Simulation summary

Formula; Symmetry; Method; Remark; Highest zone-center phonon [cm-1]
LuAlB2O6; R-3; DFT-PBEsol; without LO-TO splitting; 1242